OFR2 run on triclinic Ni5Sb2 (P-1, no. 2), Sb-site Bi (10-fold site), 1 in 8 finished: near-Fermi-level density of states (DOS, window half-width ≈ 0.4 eV) = 0.784 states/eV per atom
MS1 run on Zr3Pd5 (P4/mmm), neutral Zr vacancy (14-fold site), 32-atom cell finished: near-Fermi-level density of states (DOS, window half-width ≈ 0.4 eV) = 0.580 states/eV per atom
BEEF-vdW run on monoclinic Ni4Mg3P4 (C2/m, no. 12), Ni-site Al, 1 in 12 finished: near-Fermi-level density of states (DOS, window half-width ≈ 0.4 eV) = 0.403 states/eV per atom
DFT-HSE06 run on monoclinic Ni6Pd2CoFe3 (Pm, no. 6) finished: near-Fermi-level density of states (DOS, window half-width ≈ 0.4 eV) = 0.229 states/eV per atom, spin polarization P close to the Fermi level = -15.47 %, highest spin moment of any atom = 3.558 μB
r2SCAN+SOC run on hexagonal AgAu6Mg (P-6m2, no. 187) finished: near-Fermi-level density of states (DOS, window half-width ≈ 0.4 eV) = 0.302 states/eV per atom
rMS-RPBEl run on hexagonal Al3Ir (P63/mmc, no. 194), Ir-site Pt, 12.5% Pt finished: near-Fermi-level density of states (DOS, window half-width ≈ 0.4 eV) = 0.245 states/eV per atom
TM run on tetragonal SnY2CaN (P4/mmm, no. 123) finished: near-Fermi-level density of states (DOS, window half-width ≈ 0.4 eV) = 0.415 states/eV per atom
DFT-r2SCAN run on tetragonal NpAsSe (P4/nmm, no. 129), neutral Se monovacancy, 24-atom cell finished: near-Fermi-level density of states (DOS, window half-width ≈ 0.4 eV) = 0.684 states/eV per atom, spin polarization P close to the Fermi level = 72.19 %, total magnetic moment per cell = 30.86 μB, highest spin moment of any atom = 3.820 μB